Computed values

r²SCAN+SOC gives a neutral Si interstitial in SrLaSi3 [Cmcm] (30-atom cell) a D(E) averaged from about 0.4 eV below to about 0.4 eV above EF of 0.479 states/eV per atom.

GAM gives V(Ga)^0 (site 5 of 8) in triclinic Ga8P7As [P1, No. 1] (32-atom cell, μi = μi(pure element)) (remark: doubtful: it includes the strain energy of another functional's geometry) an E_form of 4.43 eV.